{"formula": "MgY2 (001)", "sg": "No. 63", "case": "thickness t = 13.5 Å", "xc": "LDA", "D(E) averaged from about 0.2 eV below to about 0.2 eV above EF [states/eV per atom]": 1.402}
{"formula": "FeRhAl2", "sg": "No. 123", "xc": "PBEsol", "D(E) averaged from about 0.2 eV below to about 0.2 eV above EF [states/eV per atom]": 0.666, "mean magnitude of the group velocity on the Fermi surface [10⁵ m/s]": 3.243, "DOS spin polarization near EF [%]": -52.51, "G_Hill [GPa]": 119.0, "Hill Young's modulus EH [GPa]": 298.7, "elastic stiffness constant C11 [GPa]": 328.1}
{"formula": "Ta10Nb", "case": "(001) film, about 7 Å thick ({510} on the underlying cubic axes), with W for the outermost Ta", "xc": "WC", "D(E) averaged from about 0.2 eV below to about 0.2 eV above EF [states/eV per atom]": 0.989}
{"formula": "CrIr2Pd (11-20)", "sg": "No. 166", "case": "thickness t = 4.0 Å", "xc": "PBEsol", "D(E) averaged from about 0.2 eV below to about 0.2 eV above EF [states/eV per atom]": 1.171}
{"formula": "Rh2Pt (100)", "sg": "No. 62", "case": "thickness t = 5.4 Å", "xc": "r2SCAN+SOC", "D(E) averaged from about 0.2 eV below to about 0.2 eV above EF [states/eV per atom]": 2.084}
{"formula": "V4W3 (001)", "sg": "No. 139", "case": "thickness t = 10.6 Å", "xc": "r2SCAN+SOC", "D(E) averaged from about 0.2 eV below to about 0.2 eV above EF [states/eV per atom]": 1.091}
{"formula": "VO", "case": "slab cut parallel to the (11-20) plane, thickness of about 9 Å, with substitution of the outermost O by Se", "xc": "LDA", "D(E) averaged from about 0.2 eV below to about 0.2 eV above EF [states/eV per atom]": 0.796, "maximum atom-resolved spin moment [μB]": 0.000}
{"formula": "Sr4Ag (001)", "sg": "No. 87", "case": "thickness t = 6.0 Å", "xc": "r2SCAN", "remark": "doubtful", "D(E) averaged from about 0.2 eV below to about 0.2 eV above EF [states/eV per atom]": 1.111}
{"formula": "Ru2GeSi", "sg": "Fm-3m", "case": "(110) surface, 4.2 Å film", "xc": "HSEsol", "remark": "doubtful", "D(E) averaged from about 0.2 eV below to about 0.2 eV above EF [states/eV per atom]": 0.459}
{"formula": "ZrNi2Si2", "sg": "No. 139", "xc": "HSE06", "D(E) averaged from about 0.2 eV below to about 0.2 eV above EF [states/eV per atom]": 0.370}
{"formula": "YZn2Ge2 (110)", "sg": "No. 63", "case": "thickness t = 7.8 Å", "xc": "SG4", "D(E) averaged from about 0.2 eV below to about 0.2 eV above EF [states/eV per atom]": 0.428}
{"formula": "Ag5Cu4", "sg": "I4/mmm", "xc": "PBEsol", "D(E) averaged from about 0.2 eV below to about 0.2 eV above EF [states/eV per atom]": 0.304}
{"formula": "NiSn2 (010)", "sg": "No. 62", "case": "thickness t = 4.0 Å", "xc": "PBEsol", "remark": "doubtful", "D(E) averaged from about 0.2 eV below to about 0.2 eV above EF [states/eV per atom]": 0.729}
{"formula": "V2WMo2 (10-11)", "sg": "No. 166", "case": "thickness t = 3.6 Å", "xc": "r2SCAN+rVV10", "D(E) averaged from about 0.2 eV below to about 0.2 eV above EF [states/eV per atom]": 1.432}
{"formula": "Ni5Ga4Al", "sg": "P4/mmm", "case": "(101) surface, 8.5 Å film", "xc": "HSE06", "D(E) averaged from about 0.2 eV below to about 0.2 eV above EF [states/eV per atom]": 0.355}
{"formula": "SrPdZnGe2", "sg": "No. 119", "xc": "OFR2", "D(E) averaged from about 0.2 eV below to about 0.2 eV above EF [states/eV per atom]": 0.339}
{"formula": "PtPdSi2 (010)", "sg": "No. 26", "case": "thickness t = 18.0 Å", "xc": "LDA", "D(E) averaged from about 0.2 eV below to about 0.2 eV above EF [states/eV per atom]": 0.417}
{"formula": "CoPt3Cu3", "sg": "R3m", "case": "(11-20) surface, 6.6 Å film", "xc": "LDA", "D(E) averaged from about 0.2 eV below to about 0.2 eV above EF [states/eV per atom]": 1.189, "DOS spin polarization near EF [%]": -21.46, "maximum atom-resolved spin moment [μB]": 1.760}
{"formula": "Zr2Ge", "sg": "No. 140", "xc": "PBEsol", "D(E) averaged from about 0.2 eV below to about 0.2 eV above EF [states/eV per atom]": 0.544, "G_Hill [GPa]": 89.96, "Hill Young's modulus EH [GPa]": 219.5, "elastic stiffness constant C11 [GPa]": 228.7, "elastic stiffness constant C12 [GPa]": 74.83, "elastic stiffness constant C13 [GPa]": 80.58}
{"formula": "W3B2 (101)", "sg": "No. 127", "case": "thickness t = 9.7 Å", "xc": "optPBE-vdW", "D(E) averaged from about 0.2 eV below to about 0.2 eV above EF [states/eV per atom]": 0.582}
{"formula": "K2NaZnF6 (110)", "sg": "No. 225", "case": "thickness t = 8.8 Å", "xc": "r2SCAN", "D(E) averaged from about 0.2 eV below to about 0.2 eV above EF [states/eV per atom]": 0.780}
{"formula": "MnB4", "case": "slab cut parallel to the (010) plane, thickness of about 11 Å, with substitution of the outermost B by Al", "xc": "PBEsol", "D(E) averaged from about 0.2 eV below to about 0.2 eV above EF [states/eV per atom]": 0.344, "DOS spin polarization near EF [%]": 25.17, "maximum atom-resolved spin moment [μB]": 0.191}
{"formula": "La2CoPtGe4", "sg": "Amm2", "case": "(110) surface, 7.6 Å film", "xc": "vdW-DF", "D(E) averaged from about 0.2 eV below to about 0.2 eV above EF [states/eV per atom]": 0.640, "DOS spin polarization near EF [%]": -9.60, "maximum atom-resolved spin moment [μB]": 0.724}
{"formula": "Ta2VC2 (11-20)", "sg": "No. 166", "case": "thickness t = 9.2 Å", "xc": "r2SCAN+SOC", "D(E) averaged from about 0.2 eV below to about 0.2 eV above EF [states/eV per atom]": 0.566}
{"formula": "IrCo", "sg": "R-3m", "xc": "HSE12", "remark": "doubtful: the cells may be in different spin or electronic states, so their differences needn't come from the stated change", "D(E) averaged from about 0.2 eV below to about 0.2 eV above EF [states/eV per atom]": 0.404, "DOS spin polarization near EF [%]": -25.36, "maximum atom-resolved spin moment [μB]": 2.398}
{"formula": "Ti4C2SbP (11-20)", "sg": "No. 187", "case": "thickness t = 7.9 Å", "xc": "r2SCAN+SOC", "D(E) averaged from about 0.2 eV below to about 0.2 eV above EF [states/eV per atom]": 0.426}
{"formula": "Ta5W", "sg": "No. 123", "xc": "PBEsol", "D(E) averaged from about 0.2 eV below to about 0.2 eV above EF [states/eV per atom]": 1.094}
{"formula": "RhNiP (10-10)", "sg": "No. 189", "case": "thickness t = 20.4 Å", "xc": "PBEsol", "D(E) averaged from about 0.2 eV below to about 0.2 eV above EF [states/eV per atom]": 0.553}
{"formula": "TiMo2Ga2 (100)", "sg": "No. 127", "case": "thickness t = 6.7 Å", "xc": "HSE06", "D(E) averaged from about 0.2 eV below to about 0.2 eV above EF [states/eV per atom]": 0.537}
{"formula": "VMo2", "sg": "I4/mmm", "case": "(001) surface, 18.4 Å film", "xc": "MVS", "D(E) averaged from about 0.2 eV below to about 0.2 eV above EF [states/eV per atom]": 1.008}
{"formula": "TiMnRuAl", "sg": "F-43m", "xc": "rev-vdW-DF2", "D(E) averaged from about 0.2 eV below to about 0.2 eV above EF [states/eV per atom]": 1.028, "mean magnitude of the group velocity on the Fermi surface [10⁵ m/s]": 1.756, "DOS spin polarization near EF [%]": -88.14, "maximum atom-resolved spin moment [μB]": 1.935}
{"formula": "V8N (100)", "sg": "No. 136", "case": "thickness t = 8.6 Å", "xc": "HSE06", "D(E) averaged from about 0.2 eV below to about 0.2 eV above EF [states/eV per atom]": 0.606}